Q: What does revPBE0 give for orthorhombic BaScAuTe<sub>3</sub> in Cmcm, no. 63 (-2.4% (001) biaxial strain)?
A: The calculated smallest direct gap is 1.765 eV.

Task: estimate the HSE06+D3(BJ) result for orthorhombic C<sub>2</sub>H<sub>6</sub>Br<sub>5</sub>SeTa in Cmc2<sub>1</sub>, no. 36.
Answer: calculated smallest direct gap 2.915 eV